Computed values

r2SCAN meta-GGA gives bromine substituting for fluorine (next to 1 Ca and 2 V) in CaVF₄ (#109) (on 1 of 16 sublattice sites) a calculated widest DOS gap near the Fermi level E_F of 1.753 eV and a calculated energy gap between occupied and unoccupied states of 1.753 eV.